Relaxed structures from a DFT study of As on N's site next to Zn on Ga's site in GaN (P63mc)

They can include metastable forms and reference structures, such as a clean host or a free molecule. Learned potentials proposed many of the starting structures, and made any amorphous part.

A periodic cell (AsGa149N149Zn, charge +1), relaxed in DD-r2SCAN (18.4% exact exchange):
300
Lattice="15.8551 0 0 -7.9275 13.7309 0 0 0 15.4707" pbc="T T T"
Ga -0.005 1.817 0.001
Ga 3.165 1.828 0.002
Ga 12.687 1.833 0
Ga -1.597 4.532 0.006
Ga 1.616 4.507 0.007
Ga 11.097 4.582 0
Ga -3.164 7.328 0.019
Ga 3.186 7.302 0.005
Ga 9.516 7.32 0
Ga -4.802 10.083 0.006
Ga 7.93 10.072 0
Ga -6.357 12.819 0.001
Ga -0.011 12.84 0.005
Ga -3.217 12.878 0.007
Ga 0.047 7.028 0.15
Ga -1.818 10.258 0.15
Zn 1.99 10.303 0.193
N -0.006 1.825 1.944
N 3.164 1.827 1.945
N 6.337 1.833 1.943
N 9.511 1.833 1.94
N 12.681 1.827 1.941
N -1.59 4.568 1.947
N 4.756 4.572 1.943
N 7.928 4.578 1.942
N 11.099 4.577 1.943
N 6.343 7.321 1.94
N 9.513 7.324 1.943
N -4.767 10.071 1.947
N 4.75 10.062 1.939
N 7.923 10.069 1.941
N -6.351 12.814 1.944
N 3.161 12.815 1.939
N 6.334 12.811 1.94
N 1.587 4.562 1.951
N -3.168 7.325 1.958
N 0 7.268 2.034
N 3.169 7.313 1.951
N -1.633 10.098 2.034
N -3.184 12.825 1.951
N -0.01 12.819 1.951
N 1.592 10.074 2.068
Ga 1.58 0.913 2.582
Ga 4.751 0.926 2.586
Ga 7.924 0.927 2.578
Ga 11.094 0.919 2.579
Ga 14.265 0.91 2.58
Ga -0.002 3.651 2.586
Ga 3.177 3.652 2.586
Ga 6.344 3.663 2.579
Ga 9.511 3.663 2.578
Ga 12.676 3.653 2.584
Ga -1.612 6.382 2.627
Ga 1.614 6.378 2.629
Ga 4.764 6.4 2.578
Ga 7.928 6.406 2.578
Ga 11.091 6.404 2.582
Ga -3.207 9.145 2.627
Ga -0.011 9.148 2.59
Ga 3.182 9.13 2.619
Ga 6.342 9.149 2.579
Ga 9.501 9.152 2.584
Ga -4.767 11.905 2.586
Ga -1.598 11.94 2.629
Ga 1.57 11.922 2.619
Ga 4.75 11.897 2.576
Ga 7.92 11.899 2.58
N 1.583 0.914 4.524
N 4.754 0.919 4.526
N 7.925 0.923 4.52
N 11.096 0.918 4.519
N 14.266 0.913 4.521
N -0.003 3.657 4.526
N 3.173 3.658 4.526
N 6.343 3.663 4.522
N 9.512 3.663 4.521
N 12.68 3.659 4.524
N 4.761 6.403 4.52
N 7.928 6.407 4.521
N 11.094 6.405 4.523
N -0.013 9.147 4.535
N 6.342 9.152 4.519
N 9.508 9.153 4.524
N -4.762 11.901 4.526
N 4.753 11.899 4.517
N 7.924 11.899 4.521
N -1.597 6.398 4.553
N 1.593 6.397 4.554
N -3.186 9.149 4.553
N 3.179 9.144 4.551
N -1.592 11.912 4.554
N 1.58 11.913 4.551
Ga -0.003 1.825 5.159
Ga 3.168 1.829 5.161
Ga 6.34 1.835 5.159
Ga 9.512 1.834 5.156
Ga 12.682 1.829 5.158
Ga -1.589 4.563 5.168
Ga 1.586 4.561 5.167
Ga 4.759 4.574 5.159
Ga 7.927 4.577 5.157
Ga 11.095 4.575 5.16
Ga -3.184 7.316 5.174
Ga -0.003 7.316 5.165
Ga 3.183 7.312 5.17
Ga 6.344 7.321 5.156
Ga 9.509 7.322 5.16
Ga -4.771 10.074 5.168
Ga -1.593 10.071 5.165
Ga 1.582 10.068 5.152
Ga 4.764 10.072 5.159
Ga 7.924 10.069 5.158
Ga -6.349 12.816 5.159
Ga -3.185 12.824 5.167
Ga -0.004 12.833 5.17
Ga 3.177 12.822 5.159
Ga 6.34 12.815 5.155
N -0.002 1.828 7.101
N 3.169 1.83 7.103
N 6.34 1.833 7.101
N 9.513 1.834 7.099
N 12.685 1.832 7.1
N -1.586 4.568 7.105
N 1.585 4.565 7.104
N 4.757 4.575 7.101
N 7.928 4.578 7.1
N 11.099 4.577 7.103
N -3.178 7.32 7.107
N 0 7.318 7.108
N 3.18 7.315 7.102
N 6.344 7.323 7.099
N 9.513 7.324 7.103
N -4.765 10.074 7.105
N -1.59 10.072 7.108
N 1.588 10.071 7.1
N 4.767 10.074 7.097
N 7.928 10.07 7.1
N -6.346 12.816 7.101
N -3.182 12.822 7.104
N -0.003 12.828 7.102
N 3.18 12.823 7.097
N 6.343 12.817 7.098
Ga 1.583 0.915 7.735
Ga 4.755 0.921 7.736
Ga 7.927 0.925 7.737
Ga 11.099 0.921 7.733
Ga 14.269 0.914 7.733
Ga -0.001 3.655 7.738
Ga 3.174 3.658 7.736
Ga 6.344 3.663 7.735
Ga 9.513 3.663 7.735
Ga 12.681 3.659 7.737
Ga -1.594 6.399 7.722
Ga 1.595 6.397 7.718
Ga 4.764 6.403 7.737
Ga 7.928 6.407 7.735
Ga 11.093 6.405 7.741
Ga 3.185 9.149 7.708
Ga -3.183 9.152 7.722
Ga 0 9.155 7.721
Ga 6.347 9.152 7.733
Ga 9.509 9.153 7.737
Ga -4.763 11.903 7.738
Ga -1.59 11.914 7.718
Ga 1.588 11.915 7.708
Ga 4.76 11.903 7.731
Ga 7.926 11.9 7.733
N 3.198 9.143 9.645
N 1.59 11.93 9.645
N 1.584 0.915 9.679
N 4.756 0.921 9.679
N 7.928 0.924 9.679
N 11.1 0.925 9.676
N 14.27 0.916 9.678
N 0 3.66 9.682
N 3.176 3.659 9.679
N 6.345 3.664 9.679
N 9.515 3.665 9.679
N 12.683 3.663 9.681
N -1.597 6.398 9.663
N 1.602 6.394 9.657
N 4.764 6.404 9.679
N 7.931 6.408 9.679
N 11.099 6.409 9.685
N -3.186 9.149 9.663
N 0.005 9.157 9.679
N 6.351 9.152 9.676
N 9.513 9.154 9.681
N -4.758 11.902 9.682
N -1.59 11.922 9.657
N 4.759 11.902 9.673
N 7.928 11.901 9.678
Ga 0.006 7.287 10.237
Ga -1.614 10.093 10.237
Ga 1.634 10.098 10.212
Ga 0 1.828 10.312
Ga 3.17 1.83 10.31
Ga 6.342 1.836 10.312
Ga 9.514 1.836 10.31
Ga 12.686 1.833 10.309
Ga -1.586 4.572 10.31
Ga 1.591 4.568 10.308
Ga 4.76 4.576 10.312
Ga 7.929 4.578 10.311
Ga 11.098 4.578 10.313
Ga -3.171 7.324 10.308
Ga 3.178 7.319 10.297
Ga 6.347 7.322 10.31
Ga 9.514 7.323 10.313
Ga -4.762 10.073 10.31
Ga 4.769 10.071 10.298
Ga 7.93 10.071 10.309
Ga -6.345 12.817 10.312
Ga -3.176 12.825 10.308
Ga -0.001 12.824 10.297
Ga 3.178 12.827 10.298
Ga 6.344 12.817 10.309
N 1.658 10.112 12.138
N 0.011 7.286 12.181
N 3.17 7.319 12.246
N -1.612 10.098 12.181
N 4.772 10.073 12.243
N -0.005 12.817 12.246
N 3.181 12.828 12.243
N -0.001 1.829 12.257
N 3.168 1.829 12.253
N 6.342 1.834 12.256
N 9.513 1.835 12.256
N 12.688 1.836 12.254
N -1.581 4.579 12.259
N 1.588 4.569 12.254
N 4.759 4.576 12.256
N 7.93 4.579 12.256
N 11.102 4.583 12.259
N -3.158 7.331 12.263
N 6.345 7.322 12.256
N 9.52 7.324 12.259
N -4.753 10.073 12.259
N 7.934 10.071 12.254
N -6.344 12.816 12.257
N -3.177 12.822 12.254
N 6.343 12.817 12.255
Ga 0.04 9.177 12.496
Ga 1.585 0.915 12.888
Ga 4.755 0.924 12.883
Ga 7.927 0.92 12.888
Ga 11.101 0.924 12.878
Ga 14.269 0.915 12.887
Ga 0.003 3.657 12.888
Ga 3.177 3.657 12.883
Ga 6.346 3.664 12.889
Ga 9.514 3.666 12.888
Ga 12.685 3.664 12.883
Ga -1.572 6.41 12.874
Ga 1.593 6.397 12.878
Ga 4.76 6.406 12.888
Ga 7.932 6.407 12.888
Ga 11.105 6.412 12.892
Ga -3.163 9.165 12.874
Ga 3.185 9.155 12.857
Ga 6.35 9.152 12.878
Ga 9.515 9.154 12.883
Ga -4.76 11.906 12.888
Ga -1.592 11.913 12.878
Ga 1.593 11.913 12.857
Ga 4.758 11.902 12.878
Ga 7.927 11.9 12.887
N 1.582 0.914 14.835
N 4.748 0.945 14.829
N 7.922 0.932 14.834
N 11.1 0.939 14.826
N 14.264 0.912 14.833
N 0 3.649 14.839
N 3.192 3.641 14.829
N 6.35 3.666 14.833
N 9.517 3.67 14.834
N 12.677 3.659 14.83
N 1.629 6.326 14.836
N -1.584 6.387 14.838
N 4.768 6.395 14.834
N 7.937 6.408 14.834
N 11.114 6.417 14.84
N 3.241 9.104 14.792
N 6.362 9.144 14.826
N 9.507 9.15 14.83
N -3.188 9.167 14.838
As 0.086 9.204 14.801
N -4.767 11.907 14.839
N 4.751 11.897 14.832
N 7.921 11.898 14.833
N -1.635 11.98 14.836
N 1.577 11.986 14.791
Ga 6.34 1.843 15.469
Ga 9.507 1.843 15.467
Ga 4.766 4.569 15.469
Ga 7.931 4.579 15.469
Ga 6.349 7.313 15.467
Ga 4.806 10.065 15.466
Ga 6.34 12.815 15.468
Ga 3.191 12.861 15.466

A periodic cell (AsGa149N149Zn, net moment 1 μB), relaxed in DD-r2SCAN (18.4% exact exchange):
300
Lattice="15.8551 0 0 -7.9275 13.7309 0 0 0 15.4707" pbc="T T T"
Ga -0.004 1.818 0.001
Ga 3.166 1.828 0.002
Ga 12.687 1.834 0
Ga -1.601 4.532 0.005
Ga 1.616 4.511 0.006
Ga 11.099 4.581 -0.002
Ga -3.159 7.331 0.011
Ga 3.181 7.316 -0.002
Ga 9.516 7.322 -0.002
Ga -4.804 10.079 0.005
Ga 7.931 10.071 0.001
Ga -6.356 12.819 0.001
Ga -0.002 12.828 -0.001
Ga -3.213 12.875 0.006
Ga 0.039 7.049 0.125
Ga -1.804 10.241 0.125
Zn 1.96 10.286 0.159
N -0.004 1.824 1.945
N 3.165 1.828 1.947
N 6.337 1.834 1.944
N 9.512 1.834 1.941
N 12.682 1.828 1.944
N -1.592 4.563 1.95
N 4.756 4.572 1.944
N 7.928 4.578 1.944
N 11.099 4.577 1.944
N 6.343 7.322 1.941
N 9.512 7.324 1.944
N -4.772 10.072 1.95
N 4.757 10.064 1.942
N 7.924 10.07 1.944
N -6.35 12.816 1.945
N 3.166 12.819 1.942
N 6.337 12.813 1.942
N 1.588 4.559 1.952
N -3.169 7.325 1.956
N -0.001 7.263 2.031
N 3.169 7.314 1.95
N -1.639 10.099 2.031
N -3.185 12.828 1.952
N -0.009 12.819 1.95
N 1.598 10.077 2.071
Ga 1.581 0.913 2.582
Ga 4.752 0.925 2.585
Ga 7.925 0.922 2.574
Ga 11.095 0.917 2.578
Ga 14.265 0.911 2.579
Ga -0.002 3.652 2.584
Ga 3.176 3.653 2.585
Ga 6.343 3.663 2.578
Ga 9.512 3.662 2.577
Ga 12.677 3.653 2.583
Ga -1.608 6.383 2.619
Ga 1.609 6.382 2.619
Ga 4.761 6.403 2.574
Ga 7.927 6.407 2.577
Ga 11.094 6.405 2.578
Ga -3.204 9.148 2.619
Ga -0.008 9.15 2.567
Ga 3.178 9.138 2.609
Ga 6.341 9.151 2.578
Ga 9.502 9.152 2.583
Ga -4.766 11.904 2.584
Ga -1.597 11.935 2.619
Ga 1.575 11.915 2.609
Ga 4.749 11.896 2.573
Ga 7.921 11.899 2.579
N 1.583 0.915 4.525
N 4.754 0.92 4.527
N 7.925 0.924 4.52
N 11.097 0.919 4.521
N 14.267 0.914 4.523
N -0.002 3.657 4.526
N 3.173 3.658 4.527
N 6.343 3.663 4.523
N 9.512 3.663 4.522
N 12.68 3.658 4.525
N 4.762 6.402 4.52
N 7.928 6.407 4.522
N 11.093 6.405 4.522
N -0.013 9.147 4.526
N 3.182 9.144 4.549
N 6.344 9.151 4.521
N 9.508 9.152 4.525
N -4.762 11.901 4.526
N 1.582 11.915 4.549
N 4.755 11.9 4.518
N 7.924 11.899 4.523
N -1.599 6.397 4.551
N 1.594 6.397 4.551
N -3.187 9.149 4.551
N -1.591 11.914 4.551
Ga 1.581 10.067 5.14
Ga -0.003 1.826 5.159
Ga 3.168 1.83 5.161
Ga 6.341 1.834 5.158
Ga 9.512 1.833 5.155
Ga 12.682 1.829 5.158
Ga -1.589 4.564 5.165
Ga 1.586 4.564 5.165
Ga 4.759 4.575 5.158
Ga 7.927 4.577 5.156
Ga 11.095 4.576 5.159
Ga -3.183 7.317 5.169
Ga -0.003 7.319 5.155
Ga 3.182 7.314 5.165
Ga 6.343 7.321 5.155
Ga 9.51 7.322 5.159
Ga -4.77 10.073 5.165
Ga -1.591 10.07 5.155
Ga 4.763 10.071 5.157
Ga 7.924 10.069 5.158
Ga -6.348 12.816 5.159
Ga -3.183 12.823 5.165
Ga -0.002 12.83 5.165
Ga 3.175 12.821 5.157
Ga 6.339 12.814 5.154
N -0.001 1.828 7.102
N 3.169 1.83 7.104
N 6.341 1.833 7.102
N 9.513 1.834 7.1
N 12.685 1.832 7.101
N -1.586 4.568 7.104
N 1.585 4.566 7.103
N 4.758 4.575 7.102
N 7.928 4.578 7.101
N 11.098 4.577 7.103
N -3.179 7.319 7.104
N 0 7.318 7.102
N 3.18 7.315 7.1
N 6.344 7.322 7.1
N 9.513 7.323 7.103
N -4.765 10.074 7.104
N -1.591 10.072 7.102
N 1.588 10.071 7.092
N 4.767 10.074 7.096
N 7.928 10.07 7.101
N -6.345 12.816 7.102
N -3.181 12.822 7.103
N -0.003 12.828 7.1
N 3.179 12.823 7.096
N 6.343 12.817 7.098
Ga 1.584 0.915 7.736
Ga 4.755 0.92 7.737
Ga 7.927 0.923 7.737
Ga 11.099 0.919 7.733
Ga 14.268 0.914 7.734
Ga -0.001 3.657 7.738
Ga 3.174 3.659 7.737
Ga 6.343 3.663 7.736
Ga 9.513 3.663 7.736
Ga 12.682 3.66 7.738
Ga -1.593 6.401 7.72
Ga 1.593 6.399 7.716
Ga 4.762 6.405 7.737
Ga 7.928 6.408 7.736
Ga 11.094 6.406 7.741
Ga -3.181 9.152 7.72
Ga 0.001 9.155 7.717
Ga 3.182 9.15 7.708
Ga 6.345 9.153 7.733
Ga 9.51 9.153 7.738
Ga -4.762 11.903 7.738
Ga -1.589 11.912 7.716
Ga 1.587 11.912 7.708
Ga 4.759 11.902 7.731
Ga 7.926 11.9 7.734
N 3.195 9.145 9.644
N 1.589 11.927 9.644
N 1.585 0.915 9.679
N 4.756 0.921 9.679
N 7.928 0.923 9.679
N 11.1 0.924 9.675
N 14.27 0.916 9.678
N 0 3.66 9.68
N 3.175 3.66 9.679
N 6.344 3.663 9.679
N 9.514 3.665 9.68
N 12.683 3.662 9.681
N -1.598 6.398 9.659
N 1.602 6.394 9.653
N 4.763 6.405 9.679
N 7.93 6.408 9.68
N 11.099 6.409 9.685
N -3.186 9.148 9.659
N 0.004 9.157 9.67
N 6.35 9.152 9.675
N 9.513 9.153 9.681
N -4.758 11.902 9.68
N -1.589 11.922 9.653
N 4.759 11.902 9.672
N 7.928 11.901 9.678
Ga 0.005 7.29 10.241
Ga -1.612 10.091 10.241
Ga 1.628 10.094 10.226
Ga -0.001 1.829 10.314
Ga 3.17 1.831 10.311
Ga 6.343 1.834 10.314
Ga 9.514 1.834 10.313
Ga 12.685 1.832 10.311
Ga -1.586 4.574 10.312
Ga 1.59 4.571 10.31
Ga 4.759 4.577 10.314
Ga 7.929 4.578 10.314
Ga 11.099 4.578 10.316
Ga -3.169 7.325 10.311
Ga 3.175 7.322 10.301
Ga 6.345 7.323 10.313
Ga 9.514 7.324 10.316
Ga -4.76 10.071 10.312
Ga 4.766 10.07 10.302
Ga 7.929 10.071 10.311
Ga -6.344 12.816 10.314
Ga -3.174 12.823 10.31
Ga 0 12.82 10.301
Ga 3.176 12.824 10.302
Ga 6.342 12.816 10.312
N 1.653 10.108 12.145
N 0.009 7.282 12.174
N 3.169 7.32 12.246
N -1.617 10.099 12.174
N 4.772 10.073 12.242
N -0.005 12.816 12.246
N 3.182 12.828 12.242
N -0.001 1.829 12.257
N 3.168 1.83 12.253
N 6.342 1.833 12.257
N 9.513 1.834 12.257
N 12.688 1.835 12.254
N -1.582 4.577 12.257
N 1.588 4.569 12.253
N 4.759 4.577 12.257
N 7.93 4.579 12.257
N 11.102 4.582 12.26
N -3.158 7.331 12.263
N 6.345 7.322 12.257
N 9.519 7.324 12.26
N -4.756 10.073 12.257
N 7.933 10.071 12.254
N -6.344 12.817 12.257
N -3.177 12.823 12.253
N 6.344 12.817 12.255
Ga 0.032 9.173 12.539
Ga 1.585 0.916 12.89
Ga 4.755 0.922 12.887
Ga 7.928 0.915 12.892
Ga 11.101 0.921 12.884
Ga 14.269 0.915 12.889
Ga 0.003 3.658 12.89
Ga 3.175 3.658 12.887
Ga 6.345 3.664 12.891
Ga 9.515 3.665 12.891
Ga 12.686 3.663 12.887
Ga -1.57 6.41 12.884
Ga 1.589 6.4 12.885
Ga 4.756 6.409 12.892
Ga 7.931 6.408 12.891
Ga 11.107 6.413 12.895
Ga -3.162 9.167 12.884
Ga 3.183 9.157 12.877
Ga 6.348 9.154 12.884
Ga 9.514 9.155 12.887
Ga -4.759 11.905 12.89
Ga -1.591 11.907 12.885
Ga 1.594 11.909 12.877
Ga 4.756 11.901 12.883
Ga 7.926 11.9 12.889
N 1.582 0.914 14.836
N 4.746 0.947 14.83
N 7.921 0.934 14.836
N 11.107 0.948 14.828
N 14.267 0.913 14.835
N 0.001 3.645 14.84
N 3.192 3.637 14.83
N 6.349 3.666 14.835
N 9.516 3.67 14.835
N 12.675 3.654 14.832
N 1.635 6.314 14.836
N -1.597 6.359 14.84
N 4.769 6.393 14.836
N 7.936 6.407 14.835
N 11.11 6.415 14.841
N 3.277 9.107 14.796
N 6.374 9.146 14.828
N -3.219 9.169 14.84
As 0.051 9.184 14.818
N 9.501 9.15 14.832
N -4.771 11.909 14.84
N 4.757 11.901 14.833
N 7.923 11.9 14.835
N -1.642 11.99 14.836
N 1.598 12.016 14.796
Ga 6.34 1.841 15.469
Ga 9.51 1.839 15.465
Ga 4.764 4.571 15.469
Ga 7.93 4.579 15.469
Ga 6.347 7.317 15.465
Ga 4.805 10.06 15.462
Ga 6.339 12.814 15.468
Ga 3.186 12.863 15.462

A periodic cell (AsGa149N149Zn, charge -1), relaxed in DD-r2SCAN (18.4% exact exchange):
300
Lattice="15.8551 0 0 -7.9275 13.7309 0 0 0 15.4707" pbc="T T T"
Ga 0 1.821 0.001
Ga 3.168 1.83 0.002
Ga 12.689 1.834 0.002
Ga -1.608 4.525 0.004
Ga 1.611 4.526 0.003
Ga -3.162 7.329 0
Ga -4.813 10.077 0.004
Ga 7.932 10.073 0.002
Ga -6.351 12.821 0.001
Ga 6.345 12.818 -0.001
Ga -3.203 12.864 0.003
Ga -0.001 7.083 0.088
Ga -1.794 10.189 0.088
Zn 1.911 10.257 0.141
N -0.001 1.826 1.947
N 3.167 1.829 1.948
N 6.338 1.834 1.946
N 9.514 1.834 1.943
N 12.687 1.831 1.948
N 4.757 4.573 1.946
N 7.927 4.577 1.945
N 11.098 4.575 1.944
N 6.344 7.323 1.943
N 9.511 7.324 1.944
N 4.773 10.07 1.949
N 7.929 10.073 1.948
N -6.347 12.818 1.947
N 3.179 12.83 1.949
N 6.344 12.817 1.946
N -1.592 4.561 1.952
N 1.59 4.561 1.952
N -3.172 7.323 1.951
N -0.004 7.264 2.019
N 3.171 7.32 1.95
N -4.773 10.073 1.952
N -1.64 10.096 2.019
N -3.183 12.828 1.952
N -0.003 12.818 1.95
N 1.626 10.093 2.11
Ga 0.01 9.16 2.536
Ga 1.584 0.915 2.581
Ga 4.754 0.923 2.583
Ga 7.927 0.916 2.571
Ga 11.099 0.92 2.58
Ga 14.269 0.913 2.58
Ga 0 3.656 2.581
Ga 3.176 3.657 2.583
Ga 6.342 3.662 2.578
Ga 9.511 3.661 2.576
Ga 12.678 3.656 2.584
Ga -1.603 6.389 2.608
Ga 1.604 6.392 2.604
Ga 4.757 6.407 2.571
Ga 7.926 6.407 2.576
Ga 11.095 6.406 2.574
Ga -3.196 9.149 2.608
Ga 3.187 9.15 2.608
Ga 6.346 9.153 2.58
Ga 9.505 9.153 2.584
Ga -4.761 11.903 2.581
Ga -1.59 11.925 2.604
Ga 1.59 11.916 2.608
Ga 4.754 11.899 2.574
Ga 7.925 11.901 2.58
N 1.585 0.916 4.526
N 4.755 0.921 4.527
N 7.926 0.926 4.519
N 11.1 0.923 4.525
N 14.269 0.916 4.525
N -0.001 3.658 4.526
N 3.174 3.658 4.527
N 6.343 3.663 4.524
N 9.512 3.663 4.522
N 12.68 3.66 4.527
N -1.599 6.397 4.545
N 1.595 6.398 4.543
N 4.764 6.402 4.519
N 7.928 6.407 4.522
N 11.092 6.404 4.52
N -3.187 9.148 4.545
N -0.011 9.148 4.515
N 6.349 9.152 4.525
N 9.509 9.152 4.527
N -4.761 11.902 4.526
N -1.589 11.914 4.543
N 4.759 11.902 4.523
N 7.928 11.9 4.525
N 3.193 9.142 4.556
N 1.586 11.926 4.556
Ga -0.001 7.324 5.143
Ga -1.586 10.068 5.143
Ga 1.585 10.069 5.123
Ga -0.001 1.829 5.159
Ga 3.17 1.831 5.161
Ga 6.343 1.834 5.157
Ga 9.512 1.833 5.155
Ga 12.683 1.831 5.159
Ga -1.588 4.568 5.161
Ga 1.587 4.569 5.16
Ga 4.759 4.577 5.157
Ga 7.927 4.577 5.156
Ga 11.095 4.576 5.158
Ga -3.182 7.317 5.162
Ga 3.183 7.316 5.162
Ga 6.343 7.322 5.155
Ga 9.511 7.321 5.158
Ga -4.766 10.073 5.161
Ga 4.766 10.072 5.16
Ga 7.927 10.069 5.159
Ga -6.345 12.816 5.159
Ga -3.178 12.821 5.16
Ga -0.001 12.83 5.162
Ga 3.177 12.823 5.16
Ga 6.341 12.816 5.156
N 0 1.829 7.102
N 3.17 1.831 7.104
N 6.341 1.833 7.102
N 9.513 1.834 7.101
N 12.685 1.832 7.102
N -1.587 4.567 7.101
N 1.586 4.566 7.099
N 4.758 4.576 7.102
N 7.928 4.577 7.102
N 11.097 4.577 7.103
N -3.18 7.318 7.098
N -0.001 7.317 7.093
N 3.18 7.315 7.098
N 6.344 7.322 7.101
N 9.512 7.323 7.103
N -4.766 10.074 7.101
N -1.591 10.072 7.093
N 1.588 10.072 7.083
N 4.768 10.075 7.1
N 7.929 10.071 7.102
N -6.344 12.817 7.102
N -3.181 12.822 7.099
N -0.003 12.828 7.098
N 3.181 12.824 7.1
N 6.345 12.818 7.1
Ga 1.585 0.915 7.737
Ga 4.756 0.918 7.737
Ga 7.927 0.92 7.739
Ga 11.099 0.918 7.736
Ga 14.269 0.915 7.736
Ga 0 3.659 7.737
Ga 3.173 3.661 7.737
Ga 6.342 3.662 7.737
Ga 9.512 3.662 7.738
Ga 12.682 3.66 7.738
Ga -1.592 6.402 7.715
Ga 1.592 6.402 7.714
Ga 4.76 6.406 7.739
Ga 7.927 6.408 7.738
Ga 11.095 6.406 7.741
Ga -3.179 9.152 7.715
Ga 0.002 9.156 7.709
Ga 3.178 9.152 7.707
Ga 6.344 9.153 7.736
Ga 9.51 9.154 7.738
Ga -4.76 11.902 7.737
Ga -1.588 11.91 7.714
Ga 1.587 11.908 7.707
Ga 4.76 11.902 7.734
Ga 7.927 11.901 7.736
N 1.601 6.395 9.648
N 3.191 9.146 9.642
N -1.59 11.921 9.648
N 1.588 11.922 9.642
N 1.585 0.915 9.68
N 4.756 0.92 9.679
N 7.927 0.921 9.68
N 11.099 0.922 9.676
N 14.27 0.916 9.679
N 0 3.66 9.678
N 3.174 3.66 9.679
N 6.343 3.662 9.68
N 9.513 3.663 9.681
N 12.681 3.661 9.68
N -1.602 6.396 9.651
N 4.761 6.406 9.68
N 7.928 6.407 9.681
N 11.096 6.407 9.683
N -3.19 9.146 9.651
N 0.001 9.155 9.656
N 6.348 9.152 9.676
N 9.51 9.153 9.68
N -4.758 11.901 9.678
N 4.76 11.902 9.673
N 7.928 11.901 9.679
Ga 0.002 7.293 10.241
Ga -1.611 10.087 10.241
Ga 1.618 10.088 10.241
Ga -0.001 1.831 10.315
Ga 3.171 1.831 10.313
Ga 6.343 1.832 10.317
Ga 9.513 1.831 10.317
Ga 12.684 1.831 10.314
Ga -1.587 4.575 10.311
Ga 1.588 4.575 10.311
Ga 4.757 4.578 10.317
Ga 7.927 4.577 10.316
Ga 11.098 4.577 10.317
Ga -3.169 7.325 10.31
Ga 3.17 7.325 10.305
Ga 6.342 7.324 10.317
Ga 9.512 7.323 10.317
Ga -4.759 10.069 10.311
Ga 4.76 10.07 10.306
Ga 7.927 10.07 10.314
Ga -6.343 12.816 10.315
Ga -3.172 12.819 10.311
Ga 0.001 12.814 10.305
Ga 3.173 12.819 10.306
Ga 6.341 12.815 10.315
N 0.001 7.269 12.159
N 3.164 7.321 12.246
N -1.632 10.098 12.159
N 1.637 10.099 12.152
N 4.769 10.075 12.241
N -0.005 12.811 12.246
N 3.182 12.825 12.241
N 0 1.829 12.257
N 3.169 1.83 12.254
N 6.342 1.832 12.258
N 9.512 1.831 12.259
N 12.687 1.832 12.253
N -1.587 4.571 12.253
N 1.587 4.568 12.252
N 4.757 4.577 12.258
N 7.928 4.578 12.259
N 11.098 4.579 12.26
N -3.164 7.328 12.259
N 6.341 7.323 12.259
N 9.514 7.323 12.26
N -4.763 10.072 12.253
N 7.93 10.072 12.253
N -6.344 12.817 12.257
N -3.178 12.822 12.252
N 6.346 12.818 12.256
Ga 0.004 9.156 12.596
Ga 1.585 0.916 12.891
Ga 4.756 0.918 12.889
Ga 7.927 0.906 12.898
Ga 11.101 0.914 12.891
Ga 14.268 0.915 12.891
Ga 0 3.66 12.891
Ga 3.172 3.66 12.889
Ga 6.342 3.662 12.894
Ga 9.512 3.661 12.894
Ga 12.684 3.66 12.89
Ga -1.573 6.408 12.889
Ga 1.579 6.407 12.887
Ga 4.748 6.413 12.898
Ga 7.926 6.408 12.894
Ga 11.104 6.412 12.896
Ga -3.165 9.165 12.889
Ga 3.172 9.163 12.897
Ga 6.342 9.157 12.891
Ga 9.511 9.156 12.89
Ga -4.758 11.902 12.891
Ga -1.59 11.896 12.887
Ga 1.594 11.898 12.897
Ga 4.755 11.9 12.888
Ga 7.926 11.9 12.891
N 1.585 0.915 14.837
N 4.745 0.943 14.832
N 7.918 0.931 14.839
N 14.272 0.916 14.837
N 11.117 0.958 14.831
N 0 3.644 14.839
N 3.189 3.639 14.832
N 12.669 3.646 14.832
N 6.345 3.664 14.837
N 9.511 3.666 14.837
N -1.626 6.324 14.835
N 1.624 6.321 14.834
N 4.764 6.392 14.839
N 7.93 6.404 14.837
N 11.099 6.408 14.84
N 3.327 9.113 14.8
N 6.388 9.149 14.831
N 9.492 9.149 14.832
N -3.264 9.162 14.835
As 0.073 9.197 14.839
N -4.772 11.91 14.839
N 4.771 11.909 14.835
N 7.929 11.903 14.837
N -1.641 11.977 14.834
N 1.628 12.056 14.8
Ga 6.342 1.836 15.469
Ga 9.511 1.831 15.464
Ga 4.76 4.575 15.469
Ga 7.927 4.577 15.469
Ga 11.096 4.577 15.468
Ga 3.169 7.338 15.464
Ga 6.341 7.323 15.464
Ga 9.512 7.322 15.468
Ga 4.81 10.065 15.465
Ga 0.011 12.807 15.464
Ga 3.193 12.865 15.465
